At the optB86b-vdW level, Ir3WO8 in Immm shows a magnetic moment of 0.00 μB/atom. According to DFT-HSE06, MnO6Pb2Te in Fm-3m, no. 225 (in the Ba2MnTeO6 lattice) has a magnetic moment of 0.50 μB/atom. According to rSCAN, TiBiS2 in P-6m2 has a magnetic moment of 0.21 μB/atom. According to vdW-DF-cx+U+SOC, PrIrPt in Imma (-1% uniaxial strain along [100]) has a magnetic moment of 0.67 μB/atom. At the r2SCANh level, Br5CaClRe in P1, no. 1 (remark: not the ground state) shows a magnetic moment of 0.38 μB/atom. At the DFT-r2SCAN level, AlCo2IrPt2 in P4mm, no. 99 (in the Co2Pt2NiAl lattice) shows a magnetic moment of 0.66 μB/atom. At the optB86b-vdW+SOC level, Mn2PtGe in P4/mmm (-3.6% uniaxial strain along [100], other dimensions held) shows a magnetic moment of 1.43 μB/atom. At the LDA+U level, AgFe2IO6 in R3, no. 146 shows a magnetic moment of 0.00 μB/atom.